r²SCAN gives KMnS2 [I-42d] a volume of 24 Å³ per atom.